amorphous-phase In2O3, In atom (bonded to 5 O; 4.00 Å from the defect) at an O vacancy (charge +2; the missing O was bonded to 3 In; nearest metals In at 2.5 Å, In at 2.9 Å, In at 3.2 Å, In at 3.6 Å and In at 3.8 Å) / r2SCAN (remark: such values missed their lab check, which had only other elements; a learned potential made the glass; includes a lasting rearrangement of the glass; the sign means little, as η is near 1) / quadrupole coupling constant C_Q of ¹¹⁵In -151 MHz / electric field gradient asymmetry parameter 0.98
amorphous In-Ga-Zn oxide (In:Ga:Zn = 3:1:1), In atom (bonded to 5 O at 2.09 to 2.22 Å), defect-free, quenched sample 1 / HSE06 on r2SCAN geometries (remark: such values missed their lab check, which had only other elements; a learned potential made the glass) / quadrupole coupling constant C_Q of ¹¹⁵In 135 MHz
amorphous InGaZnO4 of low density (5.24 g/cm³), In atom (bonded to 5 O; 3.32 Å from the defect) at interstitial H (charge -1; as H on metal; nearest metals In at 1.8 Å, Zn at 2.7 Å, Zn at 2.7 Å, Ga at 2.9 Å and Ga at 3.3 Å) / HSE06 on r2SCAN geometries (remark: such values missed their lab check, which had only other elements; a learned potential made the glass; usually not the lowest form at this charge) / quadrupole coupling constant C_Q of ¹¹⁵In -201 MHz
a-InGaZnO (In:Ga:Zn = 4:2:3), In atom (bonded to 5 O at 2.09 to 2.18 Å), defect-free, quenched sample 3 / r2SCAN (remark: such values missed their lab check, which had only other elements; a learned potential made the glass) / quadrupole coupling constant C_Q of ¹¹⁵In 227 MHz / electric field gradient asymmetry parameter 0.86
a-InGaZnO (In:Ga:Zn = 1:2:1), In atom (bonded to 5 O; 2.72 Å from the defect) at an O vacancy (charge +2; the missing O was bonded to 3 In; nearest metals In at 2.3 Å, In at 2.5 Å, In at 2.7 Å, Ga at 3.3 Å and Ga at 3.9 Å) / r2SCAN (remark: such values missed their lab check, which had only other elements; a learned potential made the glass) / quadrupole coupling constant C_Q of ¹¹⁵In -274 MHz / electric field gradient asymmetry parameter 0.18
amorphous In-Ga-Zn oxide (In:Ga:Zn = 2:2:1), In atom (bonded to 6 O; 3.55 Å from the defect) at interstitial H (charge -1; as a hydroxyl; nearest metals In at 2.6 Å, In at 2.6 Å, In at 2.7 Å, Ga at 2.8 Å and In at 2.8 Å) / r2SCAN (remark: such values missed their lab check, which had only other elements; a learned potential made the glass; it may ionize in a larger cell; metals trap two of the electrons, and in HSE06 such forms are almost never as stable as charge +1; the sign means little, as η is near 1) / quadrupole coupling constant C_Q of ¹¹⁵In -160 MHz / electric field gradient asymmetry parameter 0.97
amorphous In-Ga-Zn oxide (In:Ga:Zn = 2:1:2), In atom (bonded to 7 O; 3.54 Å from the defect) at interstitial H (charge -1; as H on metal; nearest metals Ga at 1.7 Å, In at 1.9 Å, In at 3.0 Å, Ga at 3.0 Å and In at 3.2 Å) / LAK on r2SCAN geometries (remark: such values missed their lab check, which had only other elements; a learned potential made the glass; usually not the lowest form at this charge) / quadrupole coupling constant C_Q of ¹¹⁵In -138 MHz
a-InGaZnO (In:Ga:Zn = 10:1:1), In atom (bonded to 6 O; 3.74 Å from the defect) at interstitial H (charge -1; as a hydroxyl; nearest metals Zn at 2.3 Å, Ga at 2.4 Å, In at 2.6 Å, In at 2.6 Å and In at 2.9 Å) / LAK on r2SCAN geometries (remark: such values missed their lab check, which had only other elements; a learned potential made the glass; it may ionize in a larger cell; metals trap two of the electrons, and in HSE06 such forms are almost never as stable as charge +1; includes a lasting rearrangement of the glass; the sign means little, as η is near 1) / quadrupole coupling constant C_Q of ¹¹⁵In 119 MHz